Simulation summary

1. TaV2Ru (F-43m), neutral Va_{Ta} defect, 32-atom cell: HISS density of states within about 0.4 eV of the Fermi level 0.554 states/eV per atom
2. 4Hb-TaSe2 (P6_3/mmc), Ga_{Ta} defect (site 2 of 2), 1 in 12: PBEsol density of states within about 0.4 eV of the Fermi level 0.541 states/eV per atom
3. Sn3Ge3Si2 (Pm), Sb substituting for Sn (next to 1 Ge, 1 Si and 2 Sn), 1 in 12: LDA (remark: doubtful: it includes the strain energy of another functional's geometry) substitution energy 0.2 eV
4. Sr2PbGe2 (Cmmm), neutral Ge-on-Pb antisite, 30-atom cell, from the pure elements: MACE-MPA-0 (machine-learned potential) defect formation energy 0.4 eV